PBEsol run on Mn4Sb3Sn (P-6m2), spiral order, spins rotating in 120° steps finished: total magnetic moment per atom = 0.00 μB/atom
TASK run on GeHfLiRh (F-43m) (remark: doubtful) finished: electron effective mass m* = 0.63 m₀
LDA run on MnFe2Al (F-43m) (remark: not the ground state; doubtful: the run may have ended in a false, metastable or unconverged electronic or spin state) finished: total magnetic moment per atom = 0.54 μB/atom [lab value: MnFe2Al (L2_1, Fm-3m): saturation moment per atom 0.395 μB]
PBEsol run on Ag12AuCu (Cmmm), [100] axis strained uniaxially by +0.5% finished: calculated band-gap energy = 0.00 eV
r2SCAN+D3(BJ) run on Bi2Te3 (P-3m1), -1% biaxial strain in the (0001) plane finished: electron effective mass m* = 0.14 m₀ [lab value: unstrained Bi2Te3 (tetradymite, R-3m): electron mass 0.58 m_e (density-of-states)]
r2SCAN run on BaO8Sr3 (Fmmm) finished: cell volume per atom = 15.9 A^3/atom
PBEsol run on Ge2NiPdPt2 (P3m1), [1-100] axis strained uniaxially by -1.5% finished: calculated band-gap energy = 0.00 eV
r2SCAN+D3(BJ) run on Hf4S2Se5Te (P3m1) finished: a = 3.735 Å, unit-cell parameter c = 24.87 Å, mass density = 7.189 g/cm^3, mean NN distance = 2.637 Å
PET-OMat-S (machine-learned potential) run on GaLaPd4 (Cmmm) finished: min. optical phonon freq. at Γ (imag. as negative) = 57.77 cm^-1
HSE06+D3(BJ) run on C3H5NSe2 (P-1) finished: calculated band-gap energy = 3.61 eV
PBEsol+DMFT run on Al2Co5Ir (Amm2) finished: largest screened d-shell local moment in the paramagnetic phase = 0.684 Bohr magnetons, largest instantaneous d-shell moment m_inst = 1.558 Bohr magnetons, mass enhancement m*/m = 2.037
PET-OMAD-S (machine-learned potential) run on Sc3S2 (R-3m) finished: arithmetic mean of the Voigt and Reuss shear moduli = 43.79 GPa, Hill-averaged Young's modulus = 111.8 GPa, C11 = 149.8 GPa, C12 = 37.53 GPa, C13 = 60.34 GPa, C33 = 134.6 GPa
HSE06 run on Sc5Ag4Al (P4/mmm), -0.75% biaxial strain in the (100) plane finished: calculated band-gap energy = 0.00 eV
r2SCAN+D3(BJ) run on CF2Sc2 (R-3m), applied [11-20]–[0001] shear of +1.5% finished: strain-induced change in total energy = 0.126 meV atom⁻¹, τ_shear = 0.224 GPa
MACE-MPA-0 (machine-learned potential) run on Al4B3P3As4 (R3m) finished: C44 = 32.66 GPa, νH = 0.333, Vickers hardness (empirical model) = 4.527 GPa, longitudinal sound velocity vl (polycrystalline) = 5.913 km s⁻¹, aggregate shear-wave velocity VS = 2.956 km s⁻¹, Debye characteristic temperature from elastic data = 373.8 K
HSEsol run on MoCr4In (F-43m) finished: bulk modulus B = 259 GPa
PBEsol run on K2TaBiSe6 (R3) (remark: doubtful: the cells may differ in a second way, such as a distortion that only some of them made, so their differences needn't come from the stated change) finished: DOS within ~0.2 eV of EF = 0.602 states/eV per atom
vdW-DF2 run on CoFe13Ir2 (P4/mmm) (remark: doubtful: it includes the strain energy of another functional's geometry) finished: enthalpy of formation = 0.06 eV atom⁻¹
MEAM (force field) run on Al3Fe5 (Im-3m), (001) biaxial strain, ε = -1% finished: cell volume per atom = 12.3 A^3/atom
MS-B86bl run on NaP2TlZn2 (P-3m1) finished: calculated band-gap energy = 0.60 eV
PET-OMAD-S (machine-learned potential) run on HfZr3Sb2P2 (P3m1) finished: cell volume per atom = 20.5 A^3/atom
PET-MAD-S 1.6 (machine-learned potential) run on S4Sn3Te4Ti (C2), (100) biaxial strain, ε = -0.75% finished: cell volume per atom = 27.5 A^3/atom
PET-OMat-S (machine-learned potential) run on CoCrW (Imma) (remark: without LO-TO splitting) finished: highest-frequency Γ mode without LO–TO splitting = 379 cm^-1
PBEsol run on Bi2CuU (P4/nmm) (remark: not the ground state) finished: mass density = 12.79 g/cm^3, mean NN distance = 2.949 Å, a = 4.501 Å, unit-cell parameter c = 9.221 Å, mean distance between the Bi site and its first-shell neighbors = 3.102 Å